Within r2SCAN, of the electrons alone, at long wavelengths, SnSi2O6 in C2/c, #15 is found to have a Δn of 0.012 and a refractive index n of 1.704.
rutile germanium dioxide in P4_2/mnm, #136 was studied in HSE06, of the electrons alone, at long wavelengths, where its Δn equals 0.084 and its refractive index n equals 1.958. Experimentally, it has a refractive index of 2.05 (tetragonal, rutile). Experimentally, GeO2 (hexagonal, P3121) has a size of the birefringence of 0.04.
ordered Cd0.8Zn0.2S in Cmc2_1, #36 was studied in r2SCAN, of the electrons alone, at long wavelengths, where its Δn equals 0.014 and its refractive index n equals 2.329.
V4SnO12 in C2, #5 was studied in r2SCAN, of the electrons alone, at long wavelengths, where its Δn equals 0.226 and its refractive index n equals 1.945.
Hg3GeO4 in P1 was studied in r2SCAN, of the electrons alone, at long wavelengths, where its Δn equals 0.559 and its refractive index n equals 2.213.
Within r2SCANh, of the electrons alone, at long wavelengths, Li3SbSe4 in Pmn21 is found to have a Δn of 0.045 and a refractive index n of 2.152.
Within r2SCANh, of the electrons alone, at long wavelengths, orthorhombic TiNd2O5 is found to have a Δn of 0.028 and a refractive index n of 1.993.
Within r2SCANh, of the electrons alone, at long wavelengths, Si3As4 in P-43m, #215 is found to have a Δn of 0.000 and a refractive index n of 3.504.
GaZnAgS3 in Cm, #8 was studied in r2SCAN, of the electrons alone, at long wavelengths, where its Δn equals 0.055 and its refractive index n equals 2.457.
Ta2Ba4O9 in P-3c1, #165 was studied in r2SCAN, of the electrons alone, at long wavelengths, where its Δn equals 0.080 and its refractive index n equals 1.949.
V2SiO4 in Fd-3m, #227 was studied in HSE06, on the structure from r2SCAN+U, of the electrons alone, at long wavelengths, where its Δn equals 0.000 and its refractive index n equals 2.086.
Within r2SCAN, of the electrons alone, at long wavelengths, Ti2ZrO6 in P1, #1 is found to have a Δn of 0.195 and a refractive index n of 2.431.
Within r2SCANh, of the electrons alone, at long wavelengths, Hf2Ba3O7 in I4/mmm, #139 is found to have a Δn of 0.011 and a refractive index n of 1.999.
KGdW2O8 in C2/c was studied in HSE06, on the structure from r2SCAN+U, of the electrons alone, at long wavelengths, where its Δn equals 0.062 and its refractive index n equals 1.970. Experimentally, KGdW2O8 (C2/c) has a refractive index of 2.02 (at 800 nm).
Within r2SCAN, of the electrons alone, at long wavelengths, Ag2O3 (silver(III) oxide) in Fdd2, #43 is found to have a Δn of 0.778 and a refractive index n of 3.370.
Within r2SCANh, of the electrons alone, at long wavelengths, Ge(TeO3)2 in P21/c is found to have a Δn of 0.091 and a refractive index n of 1.871.